DFT results

crystal  case  functional  remark  binding energy (positive if bound) relative to 2 separate atoms of interstitial F 5.9 Å into the amorphous SiO2 (Fermi level at the VBM of orthorhombic Hf0.5Zr0.5O2) [eV]
(V_O + 2F) defect near the interface of orthorhombic Hf₀.₅Zr₀.₅O₂(100) on an amorphous SiO₂ layer  at a depth of 0.3 Å in orthorhombic Hf₀.₅Zr₀.₅O₂, measured from interface 1  DFT (r2SCAN)  one site in one model; the defect moves or rebonds away from this site; not checked against measurements  5.08